Simulation summary

## trigonal NaTi6B10Sb2 (space group No. 164)
r2SCAN+rVV10 results
cell volume per atom: 11.0 Å^3/atom

## (6 0 1)-oriented monoclinic Ca2Al6O11 surface (space group No. 12)
r2SCAN results
surface energy σ: 1.30 J/m^2

## hexagonal V2ZnN (space group No. 194)
r2SCAN results
maximum local magnetic moment: 0.70 μB
magnetisation μ_0M: 0.00 T
magnitude of the spin polarization at the Fermi level: 0.00 %
energy gain of the FM state over the most stable alternative spin configuration: -19 meV per magnetic atom

## RbAl9Ti2O18 (space group P-3m1)
HSE06 results
calculated minimum direct energy gap: 6.05 eV

## tetragonal BaCuSeCl (space group No. 129)
r2SCAN results
calculated band gap: 0.77 eV

## monoclinic InTe (space group No. 12)
HSE06+D3 results
formation energy: -0.37 eV atom⁻¹
observed: InTe (I4/mcm): formation enthalpy = -17.2 kcal/mol, or -0.373 eV/atom (298 K)

## tetragonal YWPd6 (space group No. 123), C in an interstitial position
r2SCAN results
binding energy for single-C insertion: -1.10 eV
V(host + one C atom) − V(host): 9.1 Å³
change in total magnetic moment of the cell on adding one C atom: -3.72 μB

## (0 0 1)-oriented monoclinic MnAlSi surface (space group No. 15), non-spin-polarized
r2SCAN results
vacuum work function: 4.35 eV

## tetragonal ThSiO4 (space group No. 88), Cu in an interstitial position
the study of a defect (r2SCAN, against HSE06's band edges) results
defect formation energy for a midgap Fermi level, minimized over the allowed atomic chemical potentials: 3.24 eV
copper interstitial defect formation energy relative to the pure element, with the Fermi level at midgap: 3.24 eV

## cubic Re25Ga4 (space group No. 217)
r2SCAN results
bulk modulus B: 329 GPa

## monoclinic Hg3Cd4O6(OH)Cl (space group No. 10)
r2SCAN+rVV10 results
mass density: 8.16 g/cm3
decomposition energy (negative if stable): 11 meV per atom
cohesive energy: 2.94 eV atom⁻¹

## orthorhombic Mn3AlC (space group No. 63)
r2SCAN results
modulus of rigidity (G): 95 GPa
E-modulus: 230 GPa